Calculations on orthorhombic Na4Zn2SnGe (Amm2) with r2SCAN yield a n(Ge 4s) per atom summed over filled states of 1.7, an EF-referenced center of mass of the occupied Ge 4s partial DOS of -7.92 eV, a n(Ge 4p) per atom summed over filled states of 4.0 and an EF-referenced center of mass of the occupied Ge 4p partial DOS of -1.72 eV.
With r2SCAN, we obtain for YbZr4S8 (R-3m) a n(Yb 5d) per atom summed over filled states of 1.8, a n(Yb 4f) per atom summed over filled states of 13.7, an EF-referenced center of mass of the occupied Yb 4f partial DOS of -0.52 eV, a n(Zr 4d) per atom summed over filled states of 2.7, a n(S 3p) per atom summed over filled states of 4.6 and an EF-referenced center of mass of the occupied S 3p partial DOS of -4.09 eV.
With r2SCAN, we obtain for orthorhombic Ca2CoIrN2 (Pmmm) a n(Co 3d) per atom summed over filled states of 7.6, an EF-referenced center of mass of the occupied Co 3d partial DOS of -2.14 eV, a n(Ir 5d) per atom summed over filled states of 7.7, an EF-referenced center of mass of the occupied Ir 5d partial DOS of -2.72 eV, a n(N 2p) per atom summed over filled states of 4.4 and an EF-referenced center of mass of the occupied N 2p partial DOS of -4.56 eV.
Calculations on orthorhombic Y6Au2Al (Immm) with r2SCAN yield a n(Y 4d) per atom summed over filled states of 2.0, an EF-referenced center of mass of the occupied Y 4d partial DOS of -1.53 eV, a n(Au 5d) per atom summed over filled states of 9.5, an EF-referenced center of mass of the occupied Au 5d partial DOS of -5.37 eV, a n(Al 3p) per atom summed over filled states of 2.6 and an EF-referenced center of mass of the occupied Al 3p partial DOS of -1.72 eV.